formula; functional; remark; shortest bond from adsorbate O to surface W [Å]; O-O bond length within the adsorbate [Å]; O-H bond length within the adsorbate [Å]
OOH on W(110); rev-vdW-DF2; some starts fell apart, so it may be short-lived; 1.92; 1.47; 0.99